Calculated properties

Experiment gives Cu (Fm-3m) a shear modulus of 46 GPa (99.90% pure), a Young's modulus of 120 GPa (hard drawn), a C11 of 168 GPa (fcc, single crystal) and a C12 of 122.1 GPa (single crystal, 298 K). PBEsol predicts that Cu (copper) has a density of states within about 0.2 eV of the Fermi level of 0.296 states/eV per atom, a mean Fermi velocity of 10.98 10⁵ m/s, a shear modulus (Hill average) of 58.57 GPa, a Young's modulus (Hill average) of 157.0 GPa, an elastic constant C11 of 204.2 GPa and an elastic constant C12 of 144.4 GPa.
In the lab, Ti (P63/mmc) shows a shear modulus of 44.8 GPa (polycrystal, annealed). In the lab, Ti (hcp, P63/mmc) shows a Young's modulus of 116 GPa. revPBE gives Ti (Fm-3m) a density of states within about 0.2 eV of the Fermi level of 1.764 states/eV per atom, a mean Fermi velocity of 3.268 10⁵ m/s, a shear modulus (Hill average) of 37.19 GPa, a Young's modulus (Hill average) of 99.59 GPa, an elastic constant C11 of 128.2 GPa and an elastic constant C12 of 90.38 GPa.
r²SCAN predicts that Hg (mercury) (P6/mmm) (uniaxially strained by +0.8% along [0001]) (remark: doubtful) has a density of states within about 0.2 eV of the Fermi level of 0.153 states/eV per atom.
rev-vdW-DF2 predicts that CuMg2GeO4 (Cm) (+1.5% [001] uniaxial strain, lateral dimensions fixed) has a density of states within about 0.2 eV of the Fermi level of 0.339 states/eV per atom, an energy relative to the unstrained cell of 0.755 meV/atom and a uniaxial stress, positive in tension of 1.860 GPa.